Calculated properties

[r²SCAN molecular dynamics] α-cristobalite SiO2(101) with 4.9 single silanols per nm², then modified (added HCl: 1.2 per nm²), recoil ejection of Cl from the surface, kick along the outward normal to the Cl atom, which has no covalent bonds to the surface and is outermost, 1.63 nm² cell at 0 K, one trajectory after a recoil of 6.161 eV: magnetisation integrated within the Cl's atomic spheres at t = 8.8 fs = 0.00 μ_B, magnetisation integrated within the Cl's atomic spheres at t = 19.3 fs = 0.00 μ_B, magnetisation integrated within the Cl's atomic spheres at t = 28.3 fs = 0.00 μ_B, magnetisation integrated within the Cl's atomic spheres at t = 38.8 fs = 0.00 μ_B, magnetisation integrated within the Cl's atomic spheres at t = 49.3 fs = 0.00 μ_B, magnetisation integrated within the Cl's atomic spheres at t = 61.3 fs = 0.00 μ_B
[harmonic transition-state theory on rev-vdW-DF2] dissociation of Rh(acac)2* into Rh(CH₃C(O)CHC(CH₂)O)(acac)* and H* on the Rh(211) surface, acac: acetylacetonate (remark: this method missed its lab check on barriers): log10 of the forward rate constant in s⁻¹ at 200 °C = 8.2, log10 of the forward rate constant in s⁻¹ at 300 °C = 8.6, log10 of the forward rate constant in s⁻¹ at 400 °C = 8.9, log10 of the site-normalized backward rate constant in s⁻¹ at unit coverages, 300 °C = 4.6
[r²SCAN+rVV10//rev-vdW-DF2] splitting of chemisorbed SiBr₂I₂ into adsorbed SiBrI₂ and a bromine adatom on Si-terminated NbSi₂(101̄2) (remark: the same calculation in rev-vdW-DF2 missed its lab check; further bonds break past the saddle): energy barrier for the surface reaction from the adsorbed initial state = 0.21 eV, TS energy vs. gas-phase reactant = -0.53 eV
[RPBE + transition-state theory with r²SCAN vibrations] Al3 Cu2 (No. 164), copper–aluminum divacancy (remark: the same calculation in r2SCAN missed its lab check on diffusion in compounds; its lowest form is 2 × Cu vacancy plus Cu on Al's site; a lower path may exist): log₁₀ of the defect's own diffusivity parallel to c (cm²/s, not multiplied by defect concentration) at 300 °C = -10.1
[ωB97M-V/C-PCM//B3LYP-D4] aqueous-phase ring-opening Si–O cleavage by HF at the Si(OH)₂-O linkage of Si(OH)₂O(SiH₂O)₂ (a cluster model of strained SiO₂), 3 additional explicit water molecules, 1 M etchant, associative mechanism (remark: this method missed its lab check): ΔG of the reactant complex vs. separated reactants (25 °C) = 22.5 kJ/mol, Gibbs free energy of the first transition state (Si-F bond formation and 2 H transfers) relative to the separated reactants at 25 °C = 62.8 kJ/mol, free energy ΔG of the reaction intermediate referenced to infinitely separated reactants (adduct, 25 °C) = 55.3 kJ/mol, G_rel of the product complex (25 °C, reference: infinitely separated reactants) = -2.7 kJ/mol
[transition-state theory on rev-vdW-DF2//r²SCAN+rVV10] amorphous Al₂O₃ surface bearing 7.2 OH groups per nm², reaction Mo(CO)6 → Mo(CO)5* + CO at a full inhibitor layer of acetylacetone (enol) (bound by Hacac + OH* → C5H7O2* + H2O; 3.6 per nm²), less one molecule per cell,, 1.11 nm² slab cell, gas phase at 10 Pa (remark: not checked against measurements; one patch of a glass that a learned potential made; the slab has a lower form; with estimated vibrations): log10(net TOF / s⁻¹) at 150 °C, without competing reactions = -17.2, log10(net TOF / s⁻¹) at 250 °C, without competing reactions = -13.8, log10(net TOF / s⁻¹) at 350 °C, without competing reactions = -11.5
[rev-vdW-DF2] surface decomposition of SiH₂F₂* to SiH₂F* + F* on the Si termination of TiSi₂(111) in the C54 phase (remark: not checked against measurements): reaction energy relative to isolated adsorbed species, without coadsorbate interactions = 0.20 eV
[PBEsol] Cu (No. 225), (5 1̄ 1)-oriented surface, unreconstructed (100) vicinal (remark: not checked against measurements): γ_surf = 1.9 J m-2
[transition-state theory on r²SCAN+rVV10] clean (110) facet of W, reaction Hf(OtBu)4 → Hf(OtBu)3* + OtBu* (Hf(OtBu)4 = tetrakis(tert-butoxo)hafnium) at a full inhibitor layer of bis(dimethylamino)dimethylsilane (bound by SiMe2(NMe2)2 → SiC4H12N* + C2H6N*; 1.3 per nm²), 1.48 nm² slab cell, gas phase at 10 Pa (remark: not checked against measurements; from a constrained structure, not a true saddle; the inhibitors move aside, over an unknown barrier; with estimated vibrations): log10(A / s⁻¹) for the reaction from the adsorbed state at 250 °C = 9.8, decadic logarithm of the rate coefficient in s⁻¹ for reaction out of the adsorbed state at 250 °C = -20.0
[transition-state theory on optB88-vdW//r²SCAN+rVV10] amorphous TiO₂ surface bearing 4.1 OH groups per nm², reaction O-[C5H13O2Si]* + MoCl5 → O-MoCl4* + [C5H13O2Si]Cl at a full inhibitor layer of trimethoxy(propyl)silane (bound by Si(nPr)(OMe)3 + H* → SiC5H13O2* + CH4O; 2.0 per nm²), 1.46 nm² slab cell, gas phase at 10 Pa (remark: not checked against measurements; an unconfirmed saddle; one patch of a glass that a learned potential made; with estimated vibrations): decadic logarithm of the rate coefficient in s⁻¹ for reaction out of the adsorbed state at 400 °C = -0.2
[B2GP-PLYP-D3(BJ)//ωB97X-D3(BJ)] the gas-phase dissociative ionization e⁻ + IrCl(NH2) → IrCl⁺ + NH2 + 2 e⁻ (remark: not checked against measurements; a ground state's spin is unsure; spin-contaminated): 0 K thermochemical limit for the reaction = 12.51 eV
[rev-vdW-DF2] substitutional arsenic impurity on a host site 3.9 Å below the stepped (101̄5) face of ruthenium (remark: this method missed its lab check on pure metals): formation energy of substitutional As at the Ru site relative to AsH₃(g) − 3/2 H₂(g) and Ru(s) = 0.00 eV
[non-spin-polarized r²SCAN+rVV10//rev-vdW-DF2 in VASP] CH₃I(ads) → CH₃(ads) + I(ads) on the Ir(111) surface (remark: the same calculation in rev-vdW-DF2 missed its lab check; these minima needn't be the lowest): forward barrier height from the neighboring reactant-side minimum to the saddle point = 0.488 eV, reverse reaction barrier, Eb,rev, from the minimum reached by downhill relaxation from the TS to the product side = 1.990 eV
[r²SCAN+rVV10] HfO₂ in the tetragonal P42/nmc structure with Ba replacing 3.12% of the cations, charge-balanced by vacancies on 1.56% of the O sites, on a (111) polar-phase template at -2% epitaxial strain, in its own energetically favored orientation, one Hf₃₁BaO₆₃ quasirandom configuration (remark: the tetragonal cell is distorted, and is tetragonal only on average): volumetric mass density = 10.494 g/cc, effective polar-mode frequency = 267 cm^-1
[DD-RSH-CAM] ceria (CeO2) (Fm-3m), F on O's site (remark: r2SCAN misplaces the host's 4f levels; this method missed its lab check): transition level ε(+1/0) measured from the VBM = 3.42 eV, transition level ε(+1/0) measured down from the CBM = 1.71 eV
[r2SCAN] Σ35 (513)[11-2] symmetric tilt grain boundary in rock-salt TiN (remark: not checked against measurements): grain boundary energy per unit area = 2.518 J m-2, Vxs/A = 0.58 Å
[r²SCAN+rVV10] non-crystalline InGaZnO₄, reaction Zn-O + HF → Zn-F + H-O of one molecule with one Zn-O bond, at one 2.05 Å bond picked for a low transition state, with the attacked Zn bonded to 4 O, and the leaving O to 2 Ga and 2 Zn at angles of 99°, 113° and 126° to the bond, in the product (remark: a learned potential made the glass; other bonds change too; the molecule falls apart with no barrier): interatomic distance from the attacked Zn center to the leaving-group O = 2.96 Å, Zn–F distance (attacked atom to the molecule's F) = 1.92 Å, interatomic distance between the reacting molecule's F and the migrating H = 1.61 Å, distance d(O–H) between the leaving and transferred atoms = 0.99 Å
[r²SCAN-D4//ωB97X-D3(BJ)] electron-induced dipolar dissociation of gaseous TiCl(OH) into TiCl⁺ and OH⁻ (remark: not checked against measurements): 0 K thermochemical limit for the reaction = 10.74 eV
[r2SCAN] vacant Ru site on the Al/Ru-terminated (110) facet of Ru₂Al₃ (structure type Os₂Al₃), ideal truncation of the bulk crystal (remark: this method missed its lab check on pure metals' adatoms; uses lower magnetic states in which it wasn't relaxed; this ideal face wouldn't be stable in equilibrium): migration barrier along [1̄10] = 1.88 eV, Q∥ (E_f + Em) for diffusion parallel to [1̄10], stoichiometric crystal at 300 °C = 2.35 eV
[ωB97X-D3(BJ)] TS of the oxidative addition PtCl₂(CO)(g) + H₂O(g) → PtH(OH)Cl₂(CO)(g), on the singlet potential energy surface: imaginary frequency ν‡ (absolute value) = 946 cm^-1, r_C–O (extra reactant–reactant bond) = 3.87 Å, bond order (Mayer) of the additional C···O bonding interaction between the reactants = 0.13, Hirshfeld partial charge summed over the first reactant's atoms = 0.05 e
[rev-vdW-DF2] clean, 2×1-reconstructed (001) face of silicon, band of the rock of AsH2 bonded to Si (one mode per cell) at the reacting site after the step AsH3(g) → AsH2* + H* (at the two atoms of one dimer (bare Si and bare Si)), supercell cross-section 2.4 nm² (remark: not checked against measurements; the product may have lower forms): surface-normal component of the infrared intensity per cell = 2.0 km/mol
[r²SCAN+rVV10] substrate-free ZrO₂ film 3 cation layers thick, cut parallel to the (101) plane of the tetragonal P42/nmc crystal, Miller indices based on a 3.6 × 3.6 × 5.2 Å unit cell, relaxed in-plane lattice constants, areas taken before relaxation, unpassivated (remark: not checked against measurements; the film left that phase as it relaxed, and what it became depends on the search): lower principal in-plane strain from the bulk's lattice (positive if tensile) = -5.10 %, higher principal in-plane strain from the bulk's lattice (positive if tensile) = -3.68 %, energy gained by relaxing the in-plane lattice = 113.8 meV per cation
[DD-PBE0] interstitial O in amorphous In-Zn-O with an In/Zn atomic ratio of 1/1, site whose q = 0 relaxed structure is a peroxide, cation distances 2.12 Å (Zn) and 2.19 Å (In) for one O, 2.25, 2.34 and 2.55 Å (all In) for the other (remark: a learned potential made the glass; not checked against measurements, and a related check on crystals missed; a single hole may be bound too weakly; one site in one model; includes a lasting rearrangement of the glass): effective two-electron correlation energy (U_eff) = -1.07 eV
[transition-state theory with Eckart tunneling on CCSD(T)//ωB97X-D3(BJ)] gas-phase reaction between BBr₃ and SiH₃ yielding BBr₂ and SiH₃Br by abstraction (remark: this method's rates of abstraction were about tenfold off measurements; its basis overbinds saddles with such heavy atoms, so the barrier is probably too low): log₁₀[k∞(100 °C)/(cm³ molec⁻¹ s⁻¹)] = -18.4, log₁₀[k∞(200 °C)/(cm³ molec⁻¹ s⁻¹)] = -17.3, log₁₀[k∞(300 °C)/(cm³ molec⁻¹ s⁻¹)] = -16.7, log₁₀[k∞(400 °C)/(cm³ molec⁻¹ s⁻¹)] = -16.2